DFT results

When the (100) surface plane of CuAsTe3 in Cmc21, orthorhombic (slab thickness = 8.5 Å) is calculated with optPBE-vdW, the ionization potential is 4.76 eV.
We ran MS1 on Zr8C5N in Immm, orthorhombic and found that its density of states within about 0.4 eV of the Fermi level is 0.349 states/eV per atom.
When the (010) surface plane of Zn2Cu4Y3 in C2/m, monoclinic (slab thickness = 6.4 Å) is calculated with DFT (r2SCAN), the work function is 3.65 eV.
When the (110) surface plane of Sn4Sr in Cmcm, orthorhombic (slab thickness = 4.6 Å) is calculated with hybrid DFT (HSE06), the density of states within about 0.2 eV of the Fermi level is 0.301 states/eV per atom.
We ran BLYP on Li substituting for vanadium in kagome-staircase V2Ni3O8 (site fraction 1/4) (remark: doubtful: the moment doesn't fit the electron count, so bands are partly filled on this k-mesh) and found that its net spin moment of the cell is 9.873 μB and its largest spin moment on one atom is 1.505 μB.
When the (110) surface plane of Ni2Fe2Mn in P4/mmm, tetragonal (slab thickness = 3.5 Å) is calculated with MEAM (force field), the surface energy is 1.96 J/m².
When a neutral Co vacancy in TiWCoPt in Pmmm (32-atom cell, from the pure elements) is calculated with N12 (remark: doubtful: it includes the strain energy of another functional's geometry), the formation energy is 2.72 eV.
When Pb2MgN6Ge6O6 in R-3 is calculated with hybrid DFT (HSE06), the theoretical band gap is 4.14 eV.
When TaHf2VC4 in R-3m, rhombohedral is calculated with DFT (r2SCAN), the density of states within about 0.4 eV of the Fermi level is 0.321 states/eV per atom.
When the (100) surface plane of Ir5Ru4V4 in I4/m, tetragonal (slab thickness = 9.7 Å) is calculated with DFT-PBEsol, the work function is 4.62 eV.
We ran r2SCAN+D3(BJ)-ATM+SOC on a neutral S interstitial in Hf4ZrS9Se in P3m1 (45-atom cell, from the pure elements) (remark: doubtful: it includes the strain energy of another functional's geometry) and found that its formation energy is 1.30 eV.
When K5HBr4 in I4/mmm, tetragonal is calculated with DFT-PBEsol, the lowest optical phonon at the zone centre (negative if imaginary) is -48.54 cm⁻¹, the mean electronic relative permittivity is 2.652, the long-wavelength refractive index (mean over directions) is 1.629 and the birefringence (extraordinary less ordinary index) is -0.005.